Compound & Symmetry & Theory & Result \\
\hline
VTeF & R-3m & r2SCAN+rVV10 & E$_{f}$ -1.65 eV/atom \\
MgSiB$_{2}$O$_{6}$ & R$\bar{3}$ & r2SCAN & average volume per atom 8.2 Å3/atom \\
BaCaMgTe3 & Cmcm & r2SCAN & average volume per atom 35.0 Å3/atom \\
ScCuSrF$_{6}$ & P4mm & r2SCAN & E$_{f}$ -3.53 eV/atom \\